| Compound | Space group | System | experimental value | Theory | Result |
|---|---|---|---|---|---|
| calcite lutetium borate | #167 | - | - | PBE | directionally averaged hole effective mass (harmonic mean) 1.335 m_e |
| tetragonal magnesium fluoride | - | at 6 GPa | - | GLLB-SC | directionally averaged hole effective mass (harmonic mean) 3.511 m_e |
| wurtzite boron nitride | - | +1.5% shear strain between [11-20] and [0001] | - | SCAN | directionally averaged hole effective mass (harmonic mean) 0.664 m_e; strain energy 1.427 meV atom⁻¹; shear stress τ 5.355 GPa |
| zincblende indium(III) phosphide | #216 | -1.2% uniaxial strain along [110] | unstrained InP (F-43m): hole mass = 0.64 m_e | PBE+D3 | directionally averaged hole effective mass (harmonic mean) 0.124 m_e |